DFT results

r2SCAN+rVV10 predicts that HgCdSe2 in C2/c has an electron effective mass in the lightest direction of 0.22 m_e, a m*e along the heaviest axis of 0.43 m_e, a m*_DOS,e of 0.35 m_e, an energy separation to the next conduction band at the CBM of 1.79 eV, a smallest vertical gap to the next band up among states near the conduction band edge of 1.41 eV and an energy of the lowest opposite-spin conduction state above the conduction band minimum of 0.00 eV.
r2SCAN+rVV10 predicts that CuNbS3 in Pnma has an electron effective mass in the lightest direction of 0.90 m_e, a m*e along the heaviest axis of 4.56 m_e, a m*_DOS,e of 2.72 m_e, an energy separation to the next conduction band at the CBM of 0.00 eV, a smallest vertical gap to the next band up among states near the conduction band edge of 0.00 eV and a smallest principal effective mass of holes of 0.60 m_e.
r2SCAN+rVV10 gives RbSbTe2 in R-3m an electron effective mass in the lightest direction of 0.13 m_e, a m*e along the heaviest axis of 1.12 m_e, a m*_DOS,e of 0.24 m_e, an energy separation to the next conduction band at the CBM of 0.83 eV, a smallest vertical gap to the next band up among states near the conduction band edge of 0.74 eV and a smallest principal effective mass of holes of 0.65 m_e.
r2SCAN+rVV10 predicts that Rb2HgTe2 in Ibam has an electron effective mass in the lightest direction of 0.71 m_e, a m*e along the heaviest axis of 1.84 m_e, a m*_DOS,e of 1.18 m_e, an energy separation to the next conduction band at the CBM of 0.90 eV, a smallest vertical gap to the next band up among states near the conduction band edge of 0.70 eV and a smallest principal effective mass of holes of 0.97 m_e.
r2SCAN+D4 gives SbF3 (Swarts reagent) in Ama2 an electron effective mass in the lightest direction of 1.36 m_e, a m*e along the heaviest axis of 1.92 m_e, a m*_DOS,e of 1.60 m_e, an energy separation to the next conduction band at the CBM of 1.62 eV, a smallest vertical gap to the next band up among states near the conduction band edge of 1.31 eV and a smallest principal effective mass of holes of 1.97 m_e.
a calculation of effective masses (r2SCAN on HSE06's structure, without spin-orbit coupling) gives SrGeO3 in Pm-3m an electron effective mass in the lightest direction of 0.19 m_e, a m*e along the heaviest axis of 0.19 m_e, a m*_DOS,e of 0.19 m_e, an energy separation to the next conduction band at the CBM of 5.00 eV, a smallest vertical gap to the next band up among states near the conduction band edge of 5.00 eV and a mean hole effective mass mh* of 1.71 m_e.
r²SCAN predicts that double perovskite Ba2ScNbO6 in Fm-3m has an electron effective mass in the lightest direction of 0.74 m_e, a m*e along the heaviest axis of 0.74 m_e, a m*_DOS,e of 3.08 m_e, an energy separation to the next conduction band at the CBM of 0.00 eV, a smallest vertical gap to the next band up among states near the conduction band edge of 0.00 eV and a smallest principal effective mass of holes of 2.08 m_e.
r²SCAN gives Tl4PbO3 in P3m1 an electron effective mass in the lightest direction of 0.14 m_e, a m*e along the heaviest axis of 0.36 m_e, a m*_DOS,e of 0.25 m_e, an energy separation to the next conduction band at the CBM of 2.10 eV, a smallest vertical gap to the next band up among states near the conduction band edge of 1.81 eV and an energy of the lowest opposite-spin conduction state above the conduction band minimum of 0.00 eV.
r2SCAN+rVV10 predicts that K3NaW2Tc2O12 in I-42d has an electron effective mass in the lightest direction of 1.74 m_e, a m*e along the heaviest axis of 8.93 m_e, a m*_DOS,e of 9.74 m_e, an energy separation to the next conduction band at the CBM of 0.51 eV, a smallest vertical gap to the next band up among states near the conduction band edge of 0.00 eV and an energy of the lowest opposite-spin conduction state above the conduction band minimum of 0.00 eV.
r2SCAN+rVV10 gives YO(OH) (yttrium oxide hydroxide) in Pm an electron effective mass in the lightest direction of 0.42 m_e, a m*e along the heaviest axis of 0.58 m_e, a m*_DOS,e of 0.49 m_e, an energy separation to the next conduction band at the CBM of 0.53 eV, a smallest vertical gap to the next band up among states near the conduction band edge of 0.43 eV and a smallest principal effective mass of holes of 0.93 m_e.
a calculation of effective masses (r2SCAN on HSE06's structure, without spin-orbit coupling) predicts that KCrBr3 in Pnma has an electron effective mass in the lightest direction of 0.52 m_e, a m*e along the heaviest axis of 4.78 m_e, a m*_DOS,e of 1.52 m_e, an energy separation to the next conduction band at the CBM of 0.61 eV, a smallest vertical gap to the next band up among states near the conduction band edge of 0.16 eV and an energy of the lowest opposite-spin conduction state above the conduction band minimum of 2.22 eV.